Simulation summary

At the GGA-PBEsol level, Cs₂PoI₆ (Fm-3m, no. 225) (+4.5% (110) biaxial strain) (remark: without LO-TO splitting) shows an ω_max(Γ) of 141 1/cm.
According to GGA-PBEsol, BaHfN₂O₈ (P-3m1, no. 164) (remark: without LO-TO splitting) has an ω_max(Γ) of 1093 1/cm.
At the r2SCAN meta-GGA level, Ba₂GaNbO₆ (P4/mmm, no. 123) (remark: without LO-TO splitting) shows an ω_max(Γ) of 689 1/cm.
At the rVV10 level, MnC18N5H16O4 (P-1) (+4.5% uniaxial strain along [001]) (remark: without LO-TO splitting) shows an ω_max(Γ) of 3115 1/cm.
At the GGA-PBEsol level, MoCo₅Al₂ (R-3m, no. 166) (remark: doubtful; without LO-TO splitting) shows an ω_max(Γ) of 349 1/cm.
According to r2SCAN meta-GGA, CdHgSTe (P3m1, no. 156) (remark: without LO-TO splitting) has an ω_max(Γ) of 235 1/cm.
At the EAM (force field) level, FeCo₃Ag (Cmcm, no. 63) (remark: without LO-TO splitting) shows an ω_max(Γ) of 264 1/cm.
According to MACE-MPA-0 (machine-learned potential), Ni7Ga (I4/mmm) (remark: without LO-TO splitting) has an ω_max(Γ) of 257 1/cm.
According to Stillinger-Weber (force field), ZnHg₄S₄Se (P1, no. 1) (remark: without LO-TO splitting) has an ω_max(Γ) of 410 1/cm.
According to SevenNet-0 (machine-learned potential), scandium orthoniobate (ScNbO₄) (I4₁/a, no. 88) (remark: without LO-TO splitting) has an ω_max(Γ) of 754 1/cm.
At the SevenNet-l3i5 (machine-learned potential) level, Y₃Cu₂In₃ (P-62m, no. 189) (remark: without LO-TO splitting) shows an ω_max(Γ) of 144 1/cm.
At the GGA-PBEsol level, FePt₃Ni₂ (Cmmm, no. 65) (remark: without LO-TO splitting) shows an ω_max(Γ) of 239 1/cm.